Sr2CoCuP2 [P-6m2, #187] was studied in MACE-MPA-0 (machine-learned potential), where its min. optical phonon freq. at Γ (imag. as negative) equals 82.58 cm^-1.

Within HISS, a neutral K antisite on the Sr site in KSrBrI2 [Cmcm, #63] (30-atom simulation cell) is found to have a theoretical largest energy gap near the Fermi level of 4.594 eV, a net spin magnetisation per cell of 1 Bohr magnetons and a largest atomic spin magnetic moment of 0.201 Bohr magnetons.

Within DFT-PBEsol, Mg7ScRh2Ag6 [I4mm, #107] is found to have a volume of 17.1 Å³/atom.

Within r²SCAN+rVV10, Co substituting for S in GaS [R-3m] (1 in 14) is found to have a net spin magnetisation per cell of 1 Bohr magnetons and a largest atomic spin magnetic moment of 1.576 Bohr magnetons.